Formula & System & Functional & Remark & Result \\
\hline
initially clean Cu(110) after adsorption of 5.6 N atoms per nm² & reaction NH3(g) → N(surface) + 3/2 H2(g), 0.72 nm² surface cell & rev-vdW-DF2//r2SCAN+rVV10 & r2SCAN+rVV10 missed its lab check; a rebuilt layer, which a real surface needn't reach & mean reaction energy between zero coverage and this coverage 1.43 eV \\
gaseous RhS & name: rhodium monosulfide & ωB97M-V//ωB97X-D3(BJ) & not checked against measurements & ionization energy without geometry relaxation 8.33 eV; adiabatic ionization energy 8.28 eV; electron affinity (vertical) 1.58 eV; EA_adiab 1.61 eV; anion vertical electron detachment energy (VEDE) 1.63 eV \\